Computed values

Task: estimate the RPBE result for an individual Cu ad-atom on Cu(111) whose topmost layer has one in four atoms replaced by Ni (remark: not checked against measurements; the added element's arrangement is assumed).
Answer: hopping barrier along the easiest diffusion direction 0.182 eV